Computed values

| crystal | symmetry | system | theory | remark | result |
|---|---|---|---|---|---|
| the reaction Pt(CH2CHCH2)2* → Pt(CH2CHCH2)* + CH2CHCH2* on Si-terminated PtSi(011) (axes b < a < c) | - | - | RPBE//rev-vdW-DF2 | - | activation barrier from the adsorbed reactant 0.40 eV; energy of the transition state relative to the gas-phase reactant -2.01 eV |
| MoO₂Cl₂ on TiN(111) with the next N layer replaced by a full layer of O | - | intact molecule, surface coverage 1.08 nm^-2 | rev-vdW-DF2 | not checked against measurements; an idealized termination; a bond of the surface opens | adsorption energy (negative if bound) -0.83 eV |
| layered hexagonal polymorph of AlN (kept unbuckled) with boron on 25% of all metal sites and every other basal plane left dopant-free | - | Al₃₆B₁₂N₄₈ supercell, cell shape and volume relaxed to zero stress | HSE06 on r2SCAN+rVV10 geometries | not checked against measurements | highest filled level relative to the wurtzite phase's (aligned at the anions) 0.13 eV; lowest empty level relative to the wurtzite phase's (aligned at the anions) -0.18 eV |
| gas-phase dissociation W(vinyl)F5⁺ (rearranged) → WF5 + C2H3⁺ | - | - | ωB97M-V//ωB97X-D3(BJ) | not checked against measurements; far from the other functionals | dissociation energy at 0 K 1.50 eV |
| cation-codoped polar orthorhombic HfO₂ containing Al (6.25% of cation sites) and Ta (6.25% of cation sites) | - | stress-free, one Hf₂₈Al₂Ta₂O₆₄ SQS, homogeneous ferroelectric reversal, oxygen shifting across the cation planes via the Pbcm phase | r²SCAN | not checked against measurements | switching barrier 172.5 meV per formula unit; energy of the reversed state relative to the start, with the dopants left in place 2.0 meV per formula unit; spontaneous polarization (half the charge switched along c) 76.8 μC/cm² |
| Al-doped rutile TiO₂ with 2 Al replacing Ti and 1 O vacancy per 16 formula units | - | (110) film strained to lattice-match SnO₂, minimum-energy configuration among those sampled, P1 space group | DD-PBE0 on r2SCAN+rVV10 geometries | not checked against measurements; the rutile cell can't hold a distortion that may lower it; for one orientation of the dopants | calculated band gap 3.64 eV |
| Lu3Ni2Ge3 | Cmcm | r2SCAN structure, axes a < b < c | PBEsol + Boltzmann transport with a constant mean free path | not checked against measurements | transverse orbital magnetoresistance Δρ/ρ (averaged over three axes, with field times mean free path at 100 T nm) 1.2 %; transverse orbital magnetoresistance Δρ/ρ (averaged over three axes, with field times mean free path at 1000 T nm) 33 %; longitudinal orbital magnetoresistance Δρ/ρ (averaged over three axes, with field times mean free path at 100 T nm) 0.38 %; longitudinal orbital magnetoresistance Δρ/ρ (averaged over three axes, with field times mean free path at 1000 T nm) 7.5 % |
| SnClI₂⁻ + Cl dissociation channel of isolated SnCl₂I₂⁻ | - | - | ωB97M-V//ωB97X-D3(BJ) | not checked against measurements | dissociation energy at 0 K 2.21 eV |